Calculated properties

- InGa5PSb5 (P3m1): DFT (r2SCAN) bulk modulus 54 GPa
- CrFe3 (Pm-3m): DFT (PBEsol) (remark: doubtful) bulk modulus 228 GPa